Computed values

crystal  case  functional  remark  result
charge-compensated Mg-doped tetragonal ZrO₂ (P42/nmc) with Mg on 3.12% of cation sites and vacancies on 1.56% of O sites  on a (111) polar-phase template at -2% epitaxial strain, in its own energetically favored orientation, one Zr₃₁MgO₆₃ quasirandom configuration  r2SCAN+rVV10  -  mean Bader net atomic charge on magnesium 1.77 e; mean Bader net atomic charge on zirconium 2.69 e; mean Bader net atomic charge on oxygen -1.35 e
charge-compensated Mg-doped tetragonal HfO₂ (P42/nmc) with Mg on 3.12% of cation sites and vacancies on 1.56% of O sites  on a (111) polar-phase template at +1% epitaxial strain, in its own energetically favored orientation, one Hf₃₁MgO₆₃ quasirandom configuration  r2SCAN+rVV10  the tetragonal cell is distorted, and is tetragonal only on average  mean Bader net atomic charge on magnesium 1.77 e; mean Bader net atomic charge on hafnium 2.73 e; mean Bader net atomic charge on oxygen -1.37 e